HgLiCsSe2 (No. 119) | PET-OMat-S+D3(BJ) (machine-learned potential) | GH 13.33 GPa | polycrystalline Young's modulus (Hill) 33.83 GPa | elastic constant C11 49.51 GPa | elastic constant C12 11.90 GPa | elastic constant C13 16.59 GPa | elastic constant C33 32.83 GPa